At the rev-vdW-DF2 level, a neutral Ru vacancy (next to 4 Al and 4 Nb) in TiNb2Ru6Al3 (I4/mmm) (relative to the pure elements, supercell of 24 atoms) (remark: doubtful: it includes the strain energy of another functional's geometry) shows a formation energy of 2.21 eV.
According to MACE-MPA-0 (machine-learned potential), a neutral P-on-Zn antisite in Zn2PBr (P-4m2) (relative to the pure elements, supercell of 32 atoms) has a formation energy of 1.37 eV.
At the r2SCAN+SOC level, a neutral Y vacancy (12-fold site) in Y2Pt5Si2 (P4/mmm) (36-atom cell, from the pure elements) (remark: doubtful: it includes the strain energy of another functional's geometry) shows a formation energy of 4.88 eV.
According to PBEsol, a neutral Ni vacancy in NiAsS (P213) (24-atom cell, from the pure elements) has a formation energy of 1.92 eV.
At the PBEsol level, a neutral C interstitial in Sc2ZrNiCu2Al3 (Amm2) (36-atom cell, from the pure elements) shows a formation energy of 0.19 eV.
According to LDA, a neutral Sn vacancy in Pb3SnS4 (R-3m) (relative to the pure elements, supercell of 32 atoms) (remark: doubtful: it includes the strain energy of another functional's geometry) has a formation energy of 2.04 eV.
According to r2SCAN, a neutral Hg vacancy (site 1 of 3) in pinchite (Hg5O4Cl2) (relative to the pure elements, supercell of 44 atoms) has a formation energy of 3.65 eV.
According to r2SCAN, a neutral Pd vacancy (10-fold site) in a sheet of Pd5SnTe2 (relative to the pure elements, supercell of 32 atoms) has a formation energy of 1.27 eV.